Computed values

formula & symmetry & system & functional & remark & result \\
\hline
Sc2PCl3 & P4/mmm, No. 123 & substitutional Se impurity at the P site (SeP), 1 of 4 replaced & PBE & - & density of states within about 0.4 eV of the Fermi level 0.225 states/eV per atom \\
TiNbRu4Al2 & R-3m & Mo substituting for Nb, 1 in 4 & PW91 & doubtful & density of states within about 0.4 eV of the Fermi level 0.386 states/eV per atom \\
Hf2CN & P4/mmm & - & WC & - & density of states within about 0.4 eV of the Fermi level 0.227 states/eV per atom \\
TiNbLi2 & P4/mmm, No. 123 & - & PBE & - & density of states within about 0.4 eV of the Fermi level 0.803 states/eV per atom; highest zone-centre vibration of the computed cell 485.6 cm⁻¹ \\
CoFe7N2 & P4/mmm, No. 123 & - & PBE & - & density of states within about 0.4 eV of the Fermi level 1.025 states/eV per atom; spin polarisation near the Fermi level -49.10 %; largest spin moment on one atom 2.976 μB \\
B27 TiSi & - & substitutional vanadium impurity at the Ti site, 25% V-doped & r²SCAN & - & density of states within about 0.4 eV of the Fermi level 0.483 states/eV per atom \\
Mn5Si3-type Y5Si3 & - & substitutional Bi impurity at the Si site (BiSi), 16.7% Bi-doped & PBEsol & - & density of states within about 0.4 eV of the Fermi level 0.689 states/eV per atom \\
delta-MoN & P63mc & - & revTPSS & - & density of states within about 0.4 eV of the Fermi level 0.395 states/eV per atom \\
HfTi2N3 & P-3m1, No. 164 & neutral N monovacancy (VN) (next to 3 Hf and 3 Ti), 24-site supercell & PBEsol & - & density of states within about 0.4 eV of the Fermi level 0.400 states/eV per atom \\
Sr & Im-3m, No. 229 & - & LDA & - & density of states within about 0.4 eV of the Fermi level 1.174 states/eV per atom \\
TaWMo2S8 & Cm & - & rev-vdW-DF2 & - & density of states within about 0.4 eV of the Fermi level 0.279 states/eV per atom \\
cubic ReO3 & Pm-3m & - & rev-vdW-DF2 & doubtful & density of states within about 0.4 eV of the Fermi level 0.276 states/eV per atom \\